Computed values

crystal; case; method; remark; result
SiH2Br adsorbed on Si-terminated ZrSi2(021) (axes c < a < b); -; rev-vdW-DF2; -; "net Bader charge of the adsorbate -0.29 e; ΔΦ_ads at an area of 0.92 nm² per adsorbate -0.06 eV; maximum harmonic vibrational wavenumber of the adsorbate 2163 cm^-1"
Cu3/Cu(111); adsorption only, no surface reaction; r2SCAN+rVV10; this method missed its lab check; energy of the heaped or upright form less the flat-lying form 1.18 eV
ferroelectric orthorhombic hafnium dioxide; palladium-on-hafnium substitution; r2SCAN with HSE06 band edges; "less sure for a partly filled d or f shell; a charge may not be stable; the carriers may be the host's own; the host's gap may be too narrow"; "(2+/+) charge transition level above the VBM 0.17 eV; (2+/+) charge transition level below the CBM 5.91 eV"
interstitially incorporated Sb in amorphous SiO2; defect charge +3, EF at mid-gap, mean over cells (lowest-energy site in each); DD-PBE0 on r2SCAN geometries; "not checked against measurements; a learned potential made the glass"; dissolution energy with respect to a free Sb atom 3.69 eV
Sr in place of Hf paired with a vacancy of O at the 180° domain wall on (100) in polar orthorhombic (Pca21) HfO2; with the tetragonal pattern reversed and the polar layers in register, charge 0, defect at (0, 0, 0) and (0.25, -0.25, 0.25) of the non-polar parent's cell, 3-fold O site, one defect per 51 Å² of wall; r2SCAN on r2SCAN+rVV10 geometries; not checked against measurements; absolute value of the defect energy difference between the two domains 0.011 eV
β-Si3N4(0001) with 6.0 NH2/nm² and 6.0 NH/nm²; band of the N-H stretch of NH bonded to two Si (one mode per cell) at the reacting site before the step N-HfCl3* + NH3 → N-HfCl2(NH2)* + HCl (earlier: HfCl4 binds at N-H and loses Cl as HCl), lateral cell size 1.5 nm²; rev-vdW-DF2; such values missed their lab check in r2SCAN+rVV10; band position (harmonic approximation) 3389 cm^-1
amorphous InGaZnO4 (a-InGaZnO4); "Zn atom (with a share of the trapped electrons; neighbours O at 2.00, 2.02 and 2.05 Å; nearest metal Zn at 2.51 Å; 1.75 Å from the defect) at an O vacancy (charge 0; the missing O was bonded to 1 Ga and 3 Zn; nearest metals Zn at 1.7 Å, Zn at 1.8 Å, Ga at 1.8 Å, Zn at 2.6 Å and In at 3.4 Å)"; LAK on r2SCAN geometries; "such values missed their lab check; a learned potential made the glass"; "C_Q (e²qQ/h) of ⁶⁷Zn -13.9 MHz; asymmetry ηQ of the quadrupole coupling tensor 0.69"
S on the Si site at the (110) twin boundary in MnP-type NiSi; 1.47 solute atoms/nm²; PBEsol + Landauer transport; "the same calculation in r2SCAN missed its lab check on pure metals' clean boundaries; may not be converged"; "segregation-induced change in GB specific resistance 0.14 fΩ m²; specific resistance (resistance × area) 1.29 fΩ m²; mean electron reflectivity 44.4 %; Landauer conductance per unit area 0.3434 ×10¹⁵ S/m²"
interstitial C at the 52.2° Σ75 asymmetric GB in bcc W with (3 -4 0)/(2 -11 10) planes; site ranked 3 of 135 by stability with a machine-learned interatomic potential (1 = most stable), 0.66 solute atoms/nm²; DFT-PBEsol; not checked against measurements; ΔE_seg (reference: solute at its most stable site in bulk W, negative = favourable) -2.55 eV
Al(CH2)(CH3)2 + H2 abstraction channel of the gas-phase H + Al(CH3)3 reaction; -; PBE0-D3(BJ)//ωB97X-D3(BJ); -; ΔH_rxn at 298 K -16.0 kJ mol⁻¹
bare MgO(100); ligand transfer O* + CCl4 → O-CCl3* + Cl*, which hands Cl to a top Mg atom (originally bonded to 5 O), 1.41 nm² cell; r2SCAN+rVV10; -; zero-point correction to the adsorption energy before reaction 0.01 eV
interstitial H at the coincidence interface of tetragonal MoSi2(110) with β-Si3N4(0001); areal solute density 1/0.53 nm⁻², commensurate 3:1 surface cells, θ = 29.9°, ε(Si3N4) = 3.1%, 2.8%; DFT-r2SCAN; "this method missed its lab check; an idealized interface, with no sites tried inside the Si3N4; may not be fully relaxed; the fracture surfaces are metastable"; "solute-induced change in the work of separation per solute atom in the Rice-Wang model, solute on the MoSi2 side after fracture (negative = embrittling) 0.12 eV; segregation-induced change in W_sep per unit area (solute staying on the MoSi2 fracture surface) 0.04 J/m²"
reaction H2O* + O* → 2 OH* on Mo/Si-terminated tetragonal MoSi2(110); -; optB88-vdW//rev-vdW-DF2; "the same calculation in rev-vdW-DF2 missed its lab check; a lower minimum lies just before the saddle"; reaction barrier referenced to the separately adsorbed reactants 0.27 eV
amorphous Al2O3 surface with an OH density of 7.2 nm⁻²; reaction O-H* + InMe3 → O-InMe2* + CH4 (InMe3 = trimethylindium), lateral cell area: 1.11 nm²; r2SCAN+rVV10; "one patch of a glass that a learned potential made; the slab has a lower form"; "qB(reacting H, TS) from Bader charge analysis 0.47 e; qB(reacting In, TS) from Bader charge analysis 1.40 e; qB(reacting C, TS) from Bader charge analysis -0.49 e"
indium adatom on graphene; -; transition-state theory on PBEsol; "the same calculation in r2SCAN+rVV10 missed its lab check on barriers; the prefactor is assumed, and may be tenfold off"; "single-path hopping rate in the most favourable direction at 25 °C 1.2e+11 s⁻¹; single-path hopping rate in the most favourable direction at 100 °C 3.3e+11 s⁻¹"
homogeneous gas reaction Al(CH3)3 + SiH2 → Al(SiH2CH3)(CH3)2 (bond insertion); -; PW6B95-D3(BJ)//ωB97X-D3(BJ); -; ΔH_rxn at 298 K -224.8 kJ mol⁻¹
BH2I(ads) → BH2(ads) + I(ads) on the Mo(111) surface; -; harmonic transition-state theory on rev-vdW-DF2; "this method missed its lab check on barriers; no saddle was found on the path; a reactant or product has no intact minimum"; base-10 logarithm of the per-site reverse rate constant in s⁻¹ at 300 °C and unit coverages -19.6
O-site vacancy in 2:1 In:Zn amorphous oxide (cation atomic ratio); Fermi level at the conduction band edge, relative to ½O2; DD-PBE0; "a learned potential made the glass; not checked against measurements; some of its traps are shallow in r2SCAN, and may ionise in a larger cell"; formation energy standard deviation among defect sites, charge 0 0.42 eV
H(ads) on Rh(111) with an existing PF3 coverage of 3.0 nm⁻²; simulation cell of 1.01 nm² in the surface plane; optB88-vdW//rev-vdW-DF2; the same calculation in rev-vdW-DF2 missed its lab check on clean surfaces; "energy of formation from H2(g) -0.44 eV; adsorption energy difference from the bare surface (positive if weaker) 0.01 eV"
amorphous SiO2 surface with a Si-CH3 density of 4.1 nm⁻²; reaction Mo(CO)6 → MoC6O6(CH3)* (in which the surface's Si-C bond parts, with what it took from the surface in brackets), lateral cell area: 1.45 nm²; r2SCAN+rVV10; "one patch of a glass that a learned potential made; the slab may have a lower form"; "qB(reacting Si, TS) from Bader charge analysis 3.06 e; qB(reacting O, TS) from Bader charge analysis -1.24 e"
(10-10) 180° domain wall in wurtzite SiC; (10-10) inversion domain boundary, IDB* structure, εxx = εyy = +2% with z ∥ c; HSE06 on r2SCAN+rVV10 geometries; not checked against measurements; "wall energy 436.2 mJ/m²; activation energy per unit area for moving the entire domain wall one step 934.7 mJ/m²"
otherwise chlorine-covered silicon (001)-(2×1) surface; reaction Cl* + H* → HCl(g) (recombinative desorption) at the two atoms of one dimer (Si-Cl and Si-H), 2.36 nm² slab cell; transition-state theory on RPBE//r2SCAN+rVV10; "r2SCAN+rVV10 missed its lab check on barriers; the products lie above the transition state; the saddle may be that of another motion"; "log10(k/s⁻¹) at 400 °C -3.6; log10(k/s⁻¹) at 600 °C 0.5; log10(k/s⁻¹) at 800 °C 3.1; log10(k/s⁻¹) at 1000 °C 4.8"
aqueous [Ta(C10H12N2O8)(OH)(H2O)]; "square antiprismatic, singlet, ligand bound by 2 amine N and 4 carboxyl O; ligand, in any protonation state: ethylenediaminetetraacetate"; B3LYP-D4/C-PCM with no outer waters; -; highest harmonic frequency 3800 cm^-1
gas-phase reaction ZrCl3(NHiPr) → ZrCl3 + NHiPr; -; a collision-limit estimate on ωB97M-V//PBE0-D3(BJ); not checked against measurements; "upper limit of log10 k∞ (k∞ in s⁻¹) at 200 °C -24.4; upper limit of log10 k∞ (k∞ in s⁻¹) at 300 °C -16.7; upper limit of log10 k∞ (k∞ in s⁻¹) at 400 °C -11.3"